MACE-MPA-0 (machine-learned potential) run on rhombohedral Mn2NiNbO6 (R3) (remark: not the ground state) finished: mean atomic volume = 11.4 A^3/atom